Computed values

## bridgmanite (magnesium metasilicate)
r2SCAN meta-GGA results
electron DOS effective mass: 0.45 m0
NC (300 K): 7.5e+18 cm^-3
gap to the next-higher conduction band: 2.28 eV
effective mass of holes: 2.1 m0
mh* (DOS): 4.4 m0
VB effective density of states at 300 K: 2.3e+20 cm^-3

## tetragonal F8Na5Tl [I-4]
r2SCAN meta-GGA results
electron DOS effective mass: 0.80 m0
NC (300 K): 1.8e+19 cm^-3
energy offset between the first and second valence bands: 0.00 eV

## Cs3Rb2InBr6 [C2/m]
r2SCAN+rVV10 results
electron DOS effective mass: 1.3 m0
NC (300 K): 3.9e+19 cm^-3
gap to the next-higher conduction band: 0.57 eV
effective mass of holes: 4.1 m0
mh* (DOS): 4.7 m0
VB effective density of states at 300 K: 2.6e+20 cm^-3

## monoclinic C8H4Br2O2 [C2/c]
r2SCAN+rVV10 results
electron DOS effective mass: 5.5 m0
NC (300 K): 3.2e+20 cm^-3
gap to the next-higher conduction band: 0.00 eV
effective mass of holes: 3.8 m0
mh* (DOS): 3.7 m0
VB effective density of states at 300 K: 1.8e+20 cm^-3

## GaVMo3S8 [R3m]
r2SCAN meta-GGA results
electron DOS effective mass: 9.5 m0
NC (300 K): 7.3e+20 cm^-3
gap to the next-higher conduction band in the same spin channel: 0.00 eV
exchange splitting between the conduction band minima of the two spin channels: 0.62 eV
effective mass of holes: 3.1 m0
mh* (DOS): 6.3 m0

## cubic F12Mg3MnTl4 [Im-3m]
r2SCAN+U results
electron DOS effective mass: 0.30 m0
NC (300 K): 4.1e+18 cm^-3
gap to the next-higher conduction band in the same spin channel: 0.38 eV
exchange splitting between the conduction band minima of the two spin channels: 0.19 eV
mh* (DOS): 26 m0
VB effective density of states at 300 K: 3.3e+21 cm^-3

## C10H14Cl2N10O [P2/c]
r2SCAN+rVV10 results
electron DOS effective mass: 6.6 m0
NC (300 K): 4.3e+20 cm^-3
gap to the next-higher conduction band: 0.00 eV
effective mass of holes: 5.8 m0
mh* (DOS): 8.4 m0
VB effective density of states at 300 K: 6.1e+20 cm^-3

## tetragonal AsBiCs2Sr2 [P4mm]
r2SCAN+rVV10 results
electron DOS effective mass: 0.22 m0
NC (300 K): 2.6e+18 cm^-3
gap to the next-higher conduction band: 0.42 eV
effective mass of holes: 1.5 m0
mh* (DOS): 3.9 m0
VB effective density of states at 300 K: 2e+20 cm^-3

## rhombohedral KLi6O6Ru [R-3m]
r2SCAN meta-GGA results
electron DOS effective mass: 25 m0
NC (300 K): 3.1e+21 cm^-3
gap to the next-higher conduction band in the same spin channel: 0.00 eV
effective mass of holes: 11 m0
mh* (DOS): 20 m0
VB effective density of states at 300 K: 2.3e+21 cm^-3

## trigonal F6NaSnTl [P312]
r2SCAN meta-GGA results
electron DOS effective mass: 0.72 m0
NC (300 K): 1.5e+19 cm^-3
gap to the next-higher conduction band: 2.51 eV
effective mass of holes: 1.7 m0
mh* (DOS): 2.6 m0
VB effective density of states at 300 K: 1e+20 cm^-3

## triclinic AgBaO8S2 [P-1]
r2SCAN meta-GGA results
electron DOS effective mass: 10 m0
NC (300 K): 8.3e+20 cm^-3
gap to the next-higher conduction band in the same spin channel: 4.66 eV
effective mass of holes: 7.1 m0
mh* (DOS): 7.5 m0
VB effective density of states at 300 K: 5.2e+20 cm^-3

## monoclinic Mn3NbO8 [Cc]
r2SCAN+U results
electron DOS effective mass: 9.2 m0
NC (300 K): 7e+20 cm^-3
gap to the next-higher conduction band in the same spin channel: 0.01 eV
effective mass of holes: 8.3 m0
mh* (DOS): 7.1 m0
VB effective density of states at 300 K: 4.7e+20 cm^-3